Relaxed structures from a DFT study of C on Si's site at the Si core of the basal 30° Shockley partial in SiC (P63mc)

They can include metastable forms and reference structures, such as a clean host or a free molecule. Learned potentials proposed many of the starting structures, and made any amorphous part.

The defect in the dipole's cell (C449Si447, charge +1, net moment 1 μB), relaxed in r2SCAN:
896
Lattice="19.1785 -20.1684 -0.681 18.2296 20.1684 0.7312 0 0 12.3107" pbc="T T T"
C 20.731 -0.309 0.022
Si 11.87 0.264 0.048
Si 17.151 0.312 0.035
Si 20.828 -2.198 0.139
C 15.401 -0.33 0.089
C 17.263 -17.957 0.191
Si 20.832 -17.332 0.194
C 20.884 -15.442 0.248
C 20.902 -5.349 0.245
Si 19.109 -4.727 0.231
C 19.062 -2.831 0.162
C 24.444 -2.793 0.186
Si 15.495 -2.219 0.195
Si 26.221 -2.156 0.213
C 15.549 -15.435 0.285
Si 19.112 -14.808 0.259
C 19.139 -12.913 0.29
C 24.5 -12.926 0.314
Si 15.585 -12.288 0.325
Si 20.925 -12.289 0.291
C 15.591 -10.405 0.326
C 20.932 -10.396 0.303
Si 17.369 -9.772 0.303
Si 22.714 -9.76 0.325
C 17.363 -7.879 0.285
C 22.709 -7.856 0.32
Si 15.582 -7.262 0.3
Si 20.92 -7.242 0.286
C 15.564 -5.376 0.273
Si 13.783 -4.757 0.312
Si 24.477 -4.695 0.278
C 13.746 -2.864 0.277
Si 10.25 -2.319 0.338
C 13.804 -12.907 0.365
C 10.256 -10.398 0.429
C 26.287 -10.402 0.384
Si 12.035 -9.778 0.377
Si 28.07 -9.769 0.45
C 12.032 -7.896 0.357
Si 10.252 -7.287 0.418
Si 26.284 -7.215 0.391
C 10.249 -5.416 0.422
C 26.281 -5.301 0.357
C 28.066 -7.854 0.475
Si 8.478 -4.786 0.496
Si 29.885 -4.69 0.545
C 8.486 -2.908 0.535
C 31.663 -5.341 0.594
C 29.912 -2.774 0.608
Si 4.995 -2.222 0.65
Si 8.666 0.247 0.592
C 3.216 -2.845 0.664
Si 31.731 -2.191 0.69
C 5.069 -0.328 0.748
C 31.811 -0.293 0.849
Si 3.32 0.312 0.776
Si 35.41 0.322 0.837
Si 30.074 0.38 0.927
C 3.421 2.202 0.872
Si 7.049 2.787 0.938
C 8.846 2.114 0.989
C 30.202 2.248 1.023
Si 33.738 2.847 0.961
C 7.089 4.685 0.995
Si 5.302 5.338 0.964
Si 7.111 7.86 1.04
Si 10.698 5.296 1.122
Si 32.018 5.375 1.07
C 10.69 7.212 1.124
Si 28.477 2.909 1.171
C 28.473 4.773 1.181
Si 26.707 5.407 1.248
C 26.708 7.283 1.235
Si 12.472 7.853 1.206
Si 28.484 7.898 1.176
C 12.463 9.755 1.215
Si 24.926 10.397 1.229
C 24.928 12.277 1.224
Si 12.468 12.926 1.246
C 24.998 2.261 1.316
C 12.498 4.684 1.259
C 23.185 4.752 1.325
Si 16.077 5.35 1.329
Si 21.404 5.374 1.346
C 16.053 7.247 1.284
C 21.385 7.264 1.312
Si 17.827 7.877 1.305
Si 23.155 7.893 1.287
C 17.817 9.766 1.293
C 23.15 9.772 1.268
Si 14.246 10.391 1.261
Si 19.595 10.399 1.293
C 14.249 12.295 1.28
C 19.601 12.293 1.3
Si 17.825 12.915 1.307
Si 23.157 12.908 1.27
C 17.848 14.806 1.338
C 23.172 14.79 1.3
Si 16.077 15.438 1.336
Si 21.408 15.431 1.336
C 14.343 2.189 1.424
C 19.711 2.216 1.432
Si 12.525 2.785 1.355
Si 17.92 2.837 1.43
Si 23.22 2.87 1.377
C 17.867 4.726 1.361
C 16.124 17.335 1.397
Si 17.917 17.963 1.415
C 23.404 -0.285 1.546
Si 19.817 0.322 1.541
Si 25.14 0.389 1.468
C 17.991 19.859 1.494
C 18.07 -0.321 1.579
Si 14.456 0.298 1.602
C 19.926 -17.959 1.719
Si 18.164 -17.328 1.737
C 16.4 -2.846 1.734
C 21.749 -2.813 1.699
Si 18.157 -2.209 1.688
Si 23.522 -2.171 1.695
C 12.666 -0.352 1.695
C 18.212 -15.439 1.792
Si 16.446 -14.804 1.823
Si 21.791 -14.815 1.797
C 21.818 -12.915 1.828
Si 18.252 -12.289 1.834
C 18.26 -10.401 1.84
Si 20.039 -9.766 1.839
C 14.694 -7.883 1.848
C 20.032 -7.869 1.826
Si 18.249 -7.252 1.817
C 18.229 -5.363 1.782
C 23.59 -5.321 1.824
Si 16.444 -4.739 1.794
Si 21.789 -4.711 1.778
C 27.188 -2.737 1.814
Si 12.83 -2.235 1.808
C 16.47 -12.913 1.855
Si 12.921 -12.28 1.914
Si 23.606 -12.293 1.85
C 12.925 -10.404 1.907
C 23.61 -10.394 1.869
Si 14.701 -9.773 1.867
Si 25.393 -9.76 1.914
C 25.389 -7.845 1.92
Si 12.913 -7.268 1.884
Si 23.601 -7.225 1.864
C 12.895 -5.381 1.868
Si 11.114 -4.76 1.944
Si 27.186 -4.664 1.905
Si 9.363 -9.778 1.976
C 9.361 -7.903 1.963
Si 7.588 -7.278 2.023
Si 28.965 -7.224 2.032
C 7.597 -5.403 2.045
C 28.97 -5.314 2.047
C 11.069 -2.833 1.951
Si 5.837 -4.751 2.105
Si 7.664 -2.26 2.117
Si 28.973 -2.114 2.134
Si 32.576 -4.718 2.155
C 5.874 -2.857 2.163
C 32.619 -2.82 2.22
Si 2.344 -2.209 2.214
C 7.824 -0.368 2.195
Si 34.421 -2.201 2.261
C 2.412 -0.314 2.292
Si 0.66 0.319 2.314
Si 6.022 0.287 2.277
C 34.495 -0.304 2.359
C 28.958 -0.161 2.431
Si 32.736 0.334 2.396
C 6.123 2.174 2.444
Si 4.341 2.82 2.429
C 32.836 2.22 2.494
C 4.392 4.713 2.487
C 27.592 0.586 2.618
Si 9.78 2.726 2.62
Si 31.093 2.867 2.568
C 9.791 4.645 2.625
C 31.121 4.748 2.614
Si 8 5.309 2.559
C 8.007 7.222 2.584
C 27.593 2.129 2.692
Si 29.364 5.401 2.696
C 29.371 7.278 2.704
Si 9.792 7.849 2.652
C 9.786 9.757 2.679
Si 11.568 10.393 2.744
Si 25.853 2.879 2.834
C 25.842 4.756 2.802
Si 13.396 5.329 2.8
Si 24.059 5.383 2.849
C 13.375 7.231 2.76
C 24.048 7.269 2.823
Si 15.153 7.867 2.811
Si 20.493 7.885 2.848
Si 25.818 7.898 2.779
C 15.142 9.761 2.806
C 20.485 9.77 2.83
C 25.815 9.771 2.76
Si 16.924 10.395 2.829
Si 22.261 10.401 2.81
C 11.567 12.304 2.77
C 16.928 12.293 2.841
C 22.266 12.289 2.811
Si 15.149 12.917 2.829
Si 20.493 12.915 2.839
C 11.608 2.135 2.897
C 22.363 2.232 2.935
C 15.192 4.713 2.869
C 20.53 4.736 2.896
Si 18.745 5.362 2.892
C 18.721 7.255 2.851
C 15.172 14.811 2.859
C 20.514 14.801 2.869
Si 18.746 15.436 2.886
C 18.789 17.33 2.943
C 26.265 -0.145 2.982
C 17.042 2.206 2.978
Si 15.241 2.824 2.952
Si 20.578 2.849 2.957
C 15.41 -0.335 3.134
C 20.72 -0.308 3.096
Si 17.156 0.311 3.091
Si 22.468 0.341 3.052
C 19.061 -2.831 3.24
Si 20.825 -2.195 3.216
C 17.262 -17.956 3.265
Si 20.833 -17.333 3.269
C 20.885 -15.442 3.325
Si 19.112 -14.808 3.336
C 15.565 -5.377 3.347
C 20.902 -5.348 3.322
Si 19.109 -4.727 3.309
C 13.746 -2.868 3.333
C 24.483 -2.746 3.265
Si 15.496 -2.223 3.259
Si 26.285 -2.082 3.29
Si 11.794 0.254 3.296
C 15.549 -15.435 3.361
C 13.804 -12.907 3.441
C 19.14 -12.913 3.368
C 24.499 -12.923 3.391
Si 15.584 -12.288 3.401
Si 20.925 -12.289 3.368
C 15.591 -10.405 3.4
C 20.932 -10.396 3.38
Si 17.369 -9.772 3.379
Si 22.714 -9.761 3.401
C 12.033 -7.896 3.434
C 17.363 -7.879 3.361
C 22.708 -7.858 3.395
Si 15.583 -7.262 3.377
Si 20.92 -7.241 3.363
C 26.287 -5.298 3.437
Si 13.784 -4.759 3.385
Si 24.495 -4.672 3.357
C 10.255 -10.397 3.505
C 26.288 -10.402 3.462
Si 12.035 -9.778 3.452
Si 28.071 -9.768 3.527
Si 10.252 -7.289 3.486
Si 26.285 -7.213 3.469
C 10.248 -5.418 3.493
C 28.067 -7.852 3.552
Si 8.476 -4.792 3.585
Si 29.884 -4.681 3.612
C 8.474 -2.919 3.646
Si 10.229 -2.317 3.598
C 31.662 -5.338 3.669
C 3.216 -2.845 3.736
C 29.909 -2.762 3.665
Si 4.997 -2.222 3.719
Si 31.728 -2.181 3.759
C 5.078 -0.327 3.791
Si 3.324 0.312 3.833
Si 8.593 0.261 3.841
C 31.791 -0.285 3.901
Si 35.409 0.322 3.908
C 3.424 2.202 3.947
Si 30.026 0.377 3.988
Si 7.035 2.802 4.023
Si 33.736 2.848 4.036
Si 5.298 5.343 4.042
C 8.811 2.138 4.085
C 30.189 2.245 4.104
C 7.081 4.695 4.075
Si 32.017 5.375 4.146
Si 7.111 7.86 4.118
C 10.219 -0.507 4.16
Si 28.454 2.882 4.224
C 28.468 4.763 4.23
Si 10.7 5.296 4.197
C 10.69 7.212 4.2
Si 28.483 7.9 4.25
C 12.504 4.688 4.33
Si 26.707 5.405 4.322
C 26.707 7.283 4.311
Si 12.472 7.852 4.283
C 12.463 9.755 4.293
C 23.15 9.772 4.343
Si 14.246 10.392 4.338
Si 24.926 10.397 4.305
C 24.928 12.278 4.3
Si 12.468 12.928 4.323
Si 23.157 12.908 4.345
C 24.997 2.265 4.403
Si 12.538 2.795 4.426
C 17.866 4.725 4.439
C 23.184 4.752 4.404
Si 16.076 5.348 4.407
Si 21.404 5.374 4.422
C 16.052 7.246 4.362
C 21.385 7.264 4.388
Si 17.827 7.877 4.383
Si 23.154 7.893 4.363
C 17.816 9.766 4.37
Si 19.595 10.399 4.371
C 14.248 12.296 4.358
C 19.601 12.292 4.377
Si 17.825 12.916 4.385
C 17.848 14.806 4.415
C 23.172 14.791 4.373
Si 16.077 15.439 4.413
Si 21.408 15.431 4.411
Si 25.155 0.39 4.506
C 14.36 2.191 4.496
C 19.709 2.216 4.51
Si 17.917 2.836 4.508
Si 23.221 2.869 4.455
C 16.124 17.335 4.471
Si 17.916 17.964 4.491
C 23.401 -0.28 4.582
Si 19.808 0.321 4.617
C 17.989 19.86 4.57
C 18.052 -0.319 4.657
Si 14.54 0.297 4.664
C 19.928 -17.96 4.795
Si 18.164 -17.329 4.813
C 16.389 -2.842 4.812
C 21.749 -2.813 4.77
Si 18.15 -2.208 4.765
Si 23.521 -2.165 4.765
C 12.85 -0.368 4.752
C 18.212 -15.44 4.869
Si 16.445 -14.805 4.9
Si 21.788 -14.811 4.875
C 16.468 -12.912 4.932
C 21.816 -12.913 4.906
Si 18.251 -12.289 4.912
Si 23.605 -12.293 4.929
C 18.259 -10.401 4.918
C 23.61 -10.394 4.947
Si 14.706 -9.779 4.945
Si 20.038 -9.767 4.916
C 14.705 -7.896 4.925
C 20.031 -7.869 4.902
Si 18.247 -7.252 4.895
Si 23.601 -7.225 4.935
C 12.929 -5.421 4.945
C 18.226 -5.362 4.859
C 23.591 -5.323 4.89
Si 16.439 -4.738 4.871
Si 21.79 -4.712 4.852
C 27.207 -2.727 4.903
Si 12.876 -2.262 4.882
Si 12.92 -12.279 4.989
C 12.926 -10.402 4.984
Si 25.393 -9.76 4.991
C 9.364 -7.895 5.041
C 25.389 -7.845 4.997
Si 12.93 -7.288 4.961
Si 11.154 -4.839 5.018
Si 27.192 -4.657 4.982
C 11.169 -3.01 5.021
Si 9.365 -9.774 5.054
Si 7.587 -7.28 5.101
Si 28.967 -7.222 5.107
C 7.589 -5.407 5.125
C 28.976 -5.311 5.122
Si 5.827 -4.757 5.183
Si 32.577 -4.719 5.23
C 5.841 -2.871 5.242
Si 7.601 -2.252 5.199
Si 29.021 -2.142 5.223
C 32.621 -2.82 5.29
Si 2.35 -2.209 5.291
Si 34.423 -2.2 5.334
C 7.613 -0.359 5.295
C 2.43 -0.313 5.367
C 34.499 -0.304 5.426
Si 0.667 0.318 5.389
Si 5.926 0.302 5.368
C 29.148 -0.257 5.518
Si 32.743 0.334 5.454
C 6.098 2.188 5.524
Si 4.331 2.831 5.509
C 32.835 2.221 5.565
Si 31.089 2.867 5.638
C 4.386 4.721 5.565
Si 8.002 5.31 5.636
Si 9.799 2.739 5.687
C 9.797 4.653 5.702
C 31.12 4.749 5.688
C 8.008 7.223 5.662
Si 9.793 7.848 5.73
C 27.583 2.362 5.786
Si 29.363 5.403 5.757
C 13.374 7.229 5.839
C 29.371 7.281 5.773
C 9.787 9.757 5.756
C 25.816 9.775 5.836
Si 11.569 10.393 5.822
C 11.568 12.304 5.847
C 10.245 -0.516 5.901
Si 25.834 2.933 5.911
C 15.191 4.713 5.949
C 25.82 4.795 5.883
Si 13.393 5.325 5.881
Si 24.049 5.402 5.927
C 18.722 7.255 5.928
C 24.041 7.282 5.901
Si 15.153 7.866 5.889
Si 20.493 7.885 5.925
Si 25.816 7.902 5.855
C 15.142 9.76 5.883
C 20.486 9.77 5.908
Si 16.924 10.395 5.906
Si 22.262 10.402 5.887
C 16.928 12.292 5.919
C 22.267 12.29 5.888
Si 15.15 12.917 5.906
Si 20.494 12.915 5.916
C 15.173 14.811 5.936
C 20.515 14.802 5.946
C 11.639 2.153 5.957
C 22.365 2.231 6.014
Si 15.237 2.822 6.032
Si 20.58 2.848 6.034
C 20.531 4.736 5.973
Si 18.746 5.361 5.969
Si 18.747 15.437 5.963
C 18.792 17.332 6.02
C 25.957 -0.287 6.062
Si 22.474 0.34 6.117
C 17.04 2.206 6.06
C 15.402 -0.33 6.244
C 20.725 -0.31 6.167
Si 11.87 0.264 6.203
Si 17.152 0.311 6.189
Si 27.589 0.55 6.152
C 17.261 -17.958 6.342
Si 20.831 -17.333 6.349
C 19.061 -2.832 6.314
C 24.439 -2.797 6.344
Si 15.496 -2.219 6.35
Si 20.826 -2.198 6.289
C 15.546 -15.436 6.438
C 20.884 -15.442 6.403
Si 19.111 -14.809 6.414
C 19.139 -12.913 6.446
Si 20.925 -12.289 6.447
C 17.363 -7.879 6.44
Si 20.92 -7.242 6.439
C 15.564 -5.376 6.428
C 20.902 -5.35 6.397
Si 19.109 -4.728 6.385
Si 24.476 -4.695 6.434
C 13.746 -2.864 6.432
Si 26.212 -2.142 6.358
C 13.802 -12.906 6.519
C 24.501 -12.926 6.469
Si 15.583 -12.288 6.48
C 15.591 -10.405 6.481
C 20.932 -10.396 6.458
C 26.288 -10.402 6.539
Si 12.036 -9.777 6.532
Si 17.369 -9.772 6.458
Si 22.714 -9.761 6.478
C 12.033 -7.896 6.513
C 22.708 -7.857 6.471
Si 15.583 -7.261 6.455
Si 26.286 -7.212 6.546
C 26.283 -5.296 6.513
Si 13.783 -4.757 6.467
Si 10.25 -2.319 6.493
C 10.257 -10.397 6.583
Si 28.071 -9.768 6.604
C 28.068 -7.852 6.629
Si 10.253 -7.288 6.574
C 10.249 -5.416 6.577
C 31.671 -5.347 6.747
Si 8.478 -4.786 6.651
Si 29.895 -4.698 6.694
C 8.486 -2.908 6.691
Si 8.665 0.247 6.747
C 3.215 -2.845 6.819
C 29.938 -2.799 6.752
Si 4.995 -2.222 6.805
Si 31.75 -2.191 6.839
C 5.068 -0.328 6.903
Si 3.319 0.312 6.931
C 31.872 -0.296 6.985
Si 35.408 0.322 6.983
C 3.42 2.202 7.027
Si 30.142 0.346 7.058
C 8.846 2.114 7.145
Si 7.048 2.787 7.093
Si 33.735 2.846 7.111
Si 5.302 5.338 7.119
C 30.198 2.242 7.179
C 7.089 4.685 7.151
Si 32.014 5.376 7.223
Si 7.111 7.86 7.195
Si 28.479 2.971 7.299
C 28.486 4.822 7.32
Si 10.698 5.296 7.277
C 10.69 7.212 7.279
Si 28.485 7.899 7.327
C 12.498 4.683 7.414
Si 26.707 5.422 7.399
C 16.053 7.246 7.439
C 26.706 7.295 7.39
Si 12.472 7.853 7.361
Si 23.152 7.898 7.442
C 12.464 9.755 7.37
C 17.817 9.766 7.448
C 23.149 9.775 7.422
Si 14.248 10.39 7.416
Si 19.595 10.4 7.448
Si 24.926 10.398 7.384
C 14.251 12.292 7.436
C 24.928 12.278 7.379
Si 12.472 12.924 7.401
Si 23.157 12.908 7.425
C 25.001 2.251 7.48
Si 12.525 2.785 7.51
Si 23.223 2.867 7.534
C 17.868 4.726 7.516
C 23.183 4.752 7.482
Si 16.078 5.35 7.484
Si 21.403 5.374 7.501
C 21.384 7.264 7.467
Si 17.827 7.877 7.46
C 19.601 12.293 7.455
Si 17.825 12.916 7.462
C 17.848 14.806 7.492
C 23.172 14.79 7.456
Si 16.077 15.439 7.49
Si 21.407 15.431 7.491
C 16.122 17.336 7.548
Si 25.076 0.355 7.604
C 14.344 2.189 7.579
C 19.712 2.215 7.588
Si 17.92 2.837 7.585
Si 17.915 17.964 7.567
C 17.989 19.86 7.644
C 18.071 -0.321 7.733
C 23.352 -0.297 7.691
Si 19.819 0.321 7.694
Si 18.156 -2.21 7.843
Si 23.504 -2.184 7.847
Si 14.457 0.298 7.758
C 19.924 -17.96 7.873
Si 18.161 -17.33 7.892
C 18.21 -15.441 7.947
C 18.229 -5.364 7.936
Si 16.444 -4.739 7.949
Si 21.784 -4.718 7.931
C 16.4 -2.846 7.888
C 21.736 -2.822 7.852
C 12.667 -0.353 7.851
Si 16.443 -14.806 7.978
Si 21.791 -14.815 7.952
C 16.468 -12.914 8.01
C 21.817 -12.915 7.983
Si 18.25 -12.29 7.99
Si 23.605 -12.293 8.005
C 18.259 -10.401 7.995
C 23.609 -10.395 8.024
Si 14.702 -9.772 8.023
Si 20.039 -9.767 7.994
C 14.695 -7.882 8.003
C 20.032 -7.87 7.98
Si 12.913 -7.268 8.039
Si 18.249 -7.252 7.972
Si 23.598 -7.231 8.016
C 12.895 -5.381 8.023
C 23.584 -5.333 7.974
C 27.208 -2.72 7.974
Si 12.831 -2.235 7.964
Si 12.922 -12.276 8.07
C 12.927 -10.401 8.063
Si 9.364 -9.779 8.132
Si 25.394 -9.761 8.068
C 9.362 -7.903 8.118
C 25.389 -7.847 8.074
Si 11.114 -4.76 8.1
Si 27.192 -4.658 8.058
C 11.069 -2.834 8.107
Si 7.589 -7.278 8.178
Si 28.966 -7.226 8.186
C 7.597 -5.403 8.201
C 28.975 -5.317 8.202
Si 5.837 -4.751 8.26
Si 32.58 -4.723 8.31
C 5.873 -2.857 8.318
Si 7.664 -2.26 8.272
Si 29.051 -2.164 8.292
C 32.627 -2.824 8.377
Si 2.342 -2.209 8.369
Si 34.428 -2.202 8.417
C 7.824 -0.368 8.351
C 2.41 -0.314 8.447
Si 6.022 0.286 8.432
C 34.515 -0.306 8.516
Si 0.656 0.318 8.469
Si 32.764 0.33 8.548
Si 27.639 0.55 8.516
C 29.274 -0.294 8.605
C 6.122 2.174 8.599
C 32.842 2.218 8.647
Si 4.341 2.819 8.584
C 4.392 4.713 8.642
Si 31.096 2.865 8.715
Si 8 5.309 8.714
C 8.007 7.222 8.739
Si 9.78 2.726 8.775
C 9.791 4.645 8.781
C 31.122 4.749 8.769
Si 29.37 5.417 8.849
Si 9.792 7.849 8.807
C 9.786 9.757 8.834
C 27.621 2.368 8.869
C 13.375 7.231 8.915
C 29.374 7.29 8.861
Si 25.816 7.903 8.934
C 25.815 9.774 8.916
Si 11.569 10.392 8.9
C 11.569 12.302 8.925
Si 25.852 2.923 8.985
C 15.193 4.713 9.024
C 25.827 4.79 8.957
Si 13.396 5.329 8.955
Si 18.745 5.361 9.048
Si 24.052 5.399 9.003
C 18.721 7.255 9.007
C 24.043 7.281 8.978
Si 15.154 7.866 8.966
Si 20.492 7.885 9.003
C 15.143 9.76 8.961
C 20.485 9.77 8.986
Si 16.924 10.395 8.984
Si 22.261 10.402 8.966
C 16.93 12.292 8.997
C 22.266 12.29 8.967
Si 15.151 12.915 8.984
Si 20.493 12.915 8.994
C 15.175 14.809 9.014
C 20.513 14.802 9.024
Si 18.745 15.436 9.041
C 11.608 2.135 9.052
C 17.042 2.205 9.133
C 22.362 2.229 9.093
Si 15.241 2.823 9.107
Si 20.578 2.848 9.113
C 20.529 4.736 9.052
C 18.787 17.331 9.098
C 26.062 -0.249 9.17
Si 17.158 0.31 9.248
Si 22.457 0.337 9.211
C 15.411 -0.335 9.289
C 20.714 -0.311 9.257
C 17.263 -17.958 9.423
Si 20.832 -17.334 9.425
C 19.057 -2.833 9.397
C 24.451 -2.788 9.418
Si 15.496 -2.223 9.415
Si 20.821 -2.2 9.372
Si 26.235 -2.127 9.439
C 15.548 -15.437 9.518
C 20.884 -15.443 9.48
Si 19.111 -14.809 9.491
C 19.139 -12.914 9.523
C 24.498 -12.923 9.546
Si 20.924 -12.289 9.524
C 20.931 -10.397 9.535
Si 17.369 -9.772 9.535
C 17.363 -7.879 9.517
Si 15.583 -7.262 9.532
Si 20.919 -7.244 9.518
C 15.566 -5.376 9.503
C 20.899 -5.352 9.478
Si 13.785 -4.759 9.54
Si 19.107 -4.728 9.465
Si 24.48 -4.693 9.51
C 13.747 -2.868 9.489
Si 11.794 0.254 9.451
C 13.803 -12.906 9.598
Si 15.584 -12.288 9.557
C 15.591 -10.405 9.556
C 26.288 -10.403 9.617
Si 12.036 -9.777 9.608
Si 22.714 -9.763 9.557
C 12.033 -7.896 9.59
C 22.707 -7.861 9.551
Si 10.253 -7.289 9.642
Si 26.285 -7.215 9.623
C 10.248 -5.419 9.648
C 26.283 -5.299 9.588
C 10.257 -10.397 9.663
Si 28.071 -9.769 9.683
C 28.067 -7.853 9.708
Si 8.476 -4.792 9.74
C 31.67 -5.349 9.827
Si 29.894 -4.705 9.775
C 8.474 -2.919 9.801
C 29.934 -2.806 9.84
Si 10.229 -2.317 9.753
C 3.216 -2.844 9.891
Si 4.996 -2.222 9.874
Si 31.748 -2.191 9.923
C 5.077 -0.327 9.946
Si 3.323 0.311 9.988
Si 8.593 0.261 9.996
C 31.862 -0.295 10.081
Si 35.411 0.32 10.071
Si 30.127 0.357 10.133
C 3.423 2.201 10.102
C 8.811 2.138 10.241
Si 7.035 2.802 10.178
Si 33.738 2.845 10.192
C 7.081 4.695 10.23
Si 5.298 5.343 10.197
C 10.219 -0.507 10.315
C 30.21 2.239 10.263
Si 32.017 5.375 10.302
Si 7.111 7.86 10.273
Si 28.491 2.935 10.377
C 28.483 4.797 10.406
Si 10.7 5.296 10.352
C 10.69 7.212 10.355
Si 12.473 7.852 10.438
Si 28.486 7.901 10.41
C 12.464 9.754 10.448
C 12.504 4.688 10.485
Si 26.71 5.416 10.476
C 16.052 7.245 10.518
C 21.384 7.265 10.544
C 26.708 7.29 10.467
Si 17.827 7.876 10.539
Si 23.153 7.897 10.519
C 17.817 9.766 10.526
C 23.149 9.775 10.5
Si 14.248 10.39 10.494
Si 19.595 10.399 10.526
Si 24.926 10.398 10.462
C 14.251 12.292 10.513
C 19.601 12.292 10.533
C 24.928 12.279 10.456
Si 12.472 12.922 10.479
Si 17.825 12.915 10.541
Si 23.157 12.908 10.501
C 23.172 14.791 10.529
C 25.004 2.264 10.554
Si 12.538 2.795 10.582
Si 23.222 2.87 10.608
C 17.866 4.725 10.594
C 23.184 4.753 10.558
Si 16.076 5.348 10.562
Si 21.403 5.375 10.578
C 17.848 14.806 10.571
Si 16.077 15.438 10.57
Si 21.407 15.431 10.567
C 16.124 17.335 10.631
Si 17.916 17.963 10.649
Si 25.119 0.38 10.668
C 14.36 2.191 10.651
C 19.709 2.215 10.667
Si 17.917 2.835 10.664
C 17.991 19.859 10.73
C 18.053 -0.32 10.816
C 23.387 -0.291 10.764
Si 14.541 0.297 10.82
Si 19.809 0.321 10.778
C 21.743 -2.818 10.928
Si 18.15 -2.209 10.923
Si 23.512 -2.18 10.921
C 12.851 -0.368 10.907
C 19.928 -17.961 10.952
Si 18.164 -17.33 10.971
C 18.212 -15.44 11.026
Si 21.788 -14.811 11.03
C 18.226 -5.363 11.016
Si 16.439 -4.738 11.028
Si 21.787 -4.716 11.008
C 16.389 -2.842 10.968
Si 12.876 -2.262 11.037
Si 16.445 -14.805 11.056
C 16.468 -12.913 11.088
C 21.816 -12.913 11.061
Si 12.921 -12.28 11.149
Si 18.251 -12.289 11.067
Si 23.605 -12.294 11.084
C 12.926 -10.403 11.141
C 18.259 -10.401 11.073
C 23.609 -10.395 11.103
Si 14.706 -9.779 11.1
Si 20.039 -9.767 11.072
Si 25.393 -9.761 11.146
C 14.705 -7.896 11.081
C 20.031 -7.87 11.059
Si 12.93 -7.288 11.117
Si 18.247 -7.252 11.051
Si 23.599 -7.23 11.093
C 12.929 -5.421 11.101
C 23.586 -5.332 11.05
Si 27.187 -4.666 11.136
C 27.195 -2.733 11.054
Si 9.365 -9.774 11.21
C 9.364 -7.895 11.197
C 25.389 -7.847 11.152
Si 11.154 -4.839 11.174
C 11.169 -3.01 11.176
Si 7.587 -7.28 11.257
Si 28.965 -7.226 11.266
C 7.589 -5.407 11.281
C 28.972 -5.317 11.283
Si 5.827 -4.757 11.338
Si 32.578 -4.722 11.39
C 5.841 -2.871 11.397
Si 7.601 -2.252 11.354
Si 2.35 -2.209 11.447
Si 29.018 -2.17 11.361
C 32.623 -2.823 11.459
Si 34.424 -2.202 11.498
C 7.613 -0.359 11.45
C 2.431 -0.313 11.524
Si 0.668 0.317 11.548
Si 5.926 0.302 11.523
C 29.158 -0.27 11.633
C 34.504 -0.306 11.601
Si 32.75 0.331 11.632
C 6.098 2.188 11.679
C 32.843 2.218 11.73
Si 4.331 2.831 11.664
C 4.386 4.721 11.72
Si 9.799 2.739 11.842
Si 31.101 2.867 11.793
C 31.124 4.748 11.849
Si 8.002 5.31 11.791
C 8.007 7.222 11.817
C 27.593 2.34 11.943
C 9.797 4.653 11.857
Si 29.367 5.401 11.931
C 29.372 7.279 11.942
Si 9.793 7.848 11.885
C 9.787 9.756 11.912
Si 27.601 0.541 12.029
C 25.826 4.791 12.035
Si 13.393 5.325 12.036
C 13.374 7.229 11.994
Si 15.153 7.865 12.044
Si 25.817 7.901 12.012
C 15.142 9.76 12.04
C 25.816 9.774 11.993
Si 11.569 10.392 11.978
Si 22.262 10.402 12.044
C 11.568 12.302 12.003
C 22.267 12.29 12.045
C 10.245 -0.516 12.056
C 11.639 2.153 12.112
Si 25.829 2.932 12.066
C 15.191 4.713 12.105
C 20.531 4.736 12.129
Si 18.746 5.361 12.125
Si 24.05 5.4 12.081
C 18.722 7.255 12.084
C 24.043 7.28 12.056
Si 20.493 7.885 12.081
C 20.486 9.77 12.064
Si 16.924 10.394 12.062
C 16.929 12.292 12.075
Si 15.15 12.916 12.062
Si 20.494 12.915 12.072
C 15.173 14.809 12.093
C 20.515 14.802 12.102
Si 18.747 15.436 12.119
C 17.039 2.206 12.215
C 22.366 2.231 12.168
Si 15.237 2.823 12.188
Si 20.58 2.848 12.189
C 18.792 17.331 12.177
C 26.019 -0.275 12.26
Si 22.481 0.341 12.288
